{"compound": "aqueous oxidation of the Si-H bond of Si(OH)-H on an edge of a ten-atom cage cut from silicon and capped with H, as on a (100) face (a cluster model of silicon) by H2O2 with F⁻", "system": "3 more explicit waters, c(etchant) = 1 mol/L, etchant preassembled, oxidation in multiple steps", "method": "r²SCAN-D4/SMD//B3LYP-D4", "remark": "this method missed its lab check; the change with temperature is unreliable", "per-bond log10 TST rate (rate in s⁻¹) for 1 M preassociated etchant at T = 80 °C": 4.6}